According to r2SCAN+rVV10, polar orthorhombic (Pca21) Hf0.5Zr0.5O2 with Si on 6.25% of the cation sites ((001) film, in-plane biaxial strain -2%, a single quasi-random Hf15Zr15Si2O64 configuration) has an effective number of nearest neighbors of Si of 4.9, a mean bond distance of Si to its bonded neighbours of 1.739 Å, an effective number of nearest neighbors of Hf of 6.5, a mean bond distance of Hf to its bonded neighbours of 2.108 Å, an effective number of nearest neighbors of Zr of 6.6 and a mean bond distance of Zr to its bonded neighbours of 2.122 Å.
According to r2SCAN+rVV10, polar orthorhombic (Pca21) HfO2 with Si on 6.25% of the cation sites ((111) film, in-plane biaxial strain +2%, a single quasi-random Hf30Si2O64 configuration) (remark: the polar phase is strongly distorted) has an effective number of nearest neighbors of Si of 5.0, a mean bond distance of Si to its bonded neighbours of 1.783 Å, an effective number of nearest neighbors of Hf of 6.3, a mean bond distance of Hf to its bonded neighbours of 2.116 Å, an effective number of nearest neighbors of O of 3.0 and a mean bond distance of O to its bonded neighbours of 2.079 Å.